Computed values

1. HgMgS3Zn (C2), Sb substitutional on Hg, 1 out of 5: PBEsol (remark: doubtful: it relaxed to a cell whose proportions differ from the given one's by over 8%) energy of substitution 1.72 eV
2. CsEuF3 (Pm-3m), La substitutional on Eu, 1 out of 8: r2SCAN (remark: doubtful: it includes the strain energy of another functional's geometry) energy of substitution 1.19 eV
3. cubic antiperovskite Ba3OSn, As substitutional on O, 1 out of 8: r2SCAN (remark: doubtful) energy of substitution 4.85 eV
4. CCo3Zn (R-3m), Mg substitutional on Zn, 1 out of 7: PBEsol energy of substitution -0.22 eV
5. ordered Sn0.8Ge0.2Se2 (P-3m1), In substitutional on Sn (site 2 of 2), 1 out of 12: LDA (remark: doubtful: it includes the strain energy of another functional's geometry) energy of substitution 0.46 eV
6. MgNiZn11 (P-1), Co substitutional on Zn (next to 10 Zn), 1 out of 22: r²SCAN+rVV10 (remark: doubtful) energy of substitution -0.35 eV
7. cubic barium disilicide, Rb substitutional on Ba, 1 out of 8: SCAN (remark: doubtful: it includes the strain energy of another functional's geometry) energy of substitution 1.52 eV
8. Sc3InS6 (R3), Se substituting for S (site 2 of 2), 1 in 24: r²SCAN+D3(BJ) (remark: doubtful: it includes the strain energy of another functional's geometry) energy of substitution 0.53 eV
9. Ba3SiO (Imma), H substituting for O, 1 in 6: OFR2 (remark: doubtful: it includes the strain energy of another functional's geometry) energy of substitution 5.06 eV
10. MnN2Ni (I-42d), Zn substitutional on Ni, 1 out of 8: TM (remark: doubtful: it includes the strain energy of another functional's geometry) energy of substitution 0.13 eV
11. In3Te4 (R-3m), Hf substitutional on In (site 2 of 2), 1 out of 12: r²SCAN+rVV10 energy of substitution -0.96 eV
12. RbLaTl2I6 (R3), In substituting for Tl (site 1 of 2), 1 in 6: HSE06 energy of substitution 0.47 eV
13. V5S8 (pentavanadium octasulfide) (C2/m), Cl substitutional on vanadium (site 3 of 3), 1 out of 10: PBEsol energy of substitution 4.89 eV
14. ordered SnSe0.25Te0.75 (P2/c), N substitutional on Se, 1 out of 4: LAK (remark: doubtful: it includes the strain energy of another functional's geometry) energy of substitution 0.81 eV
15. GeS2 (germanium disulfide) (P4_2/nmc), Cr substitutional on Ge, 1 out of 8: SevenNet-l3i5+D3(BJ) (machine-learned potential) energy of substitution 0.09 eV
16. Co4Hf2ScSi4 (C2/m), Ti substitutional on Hf, 1 out of 6: r2SCAN energy of substitution 0.19 eV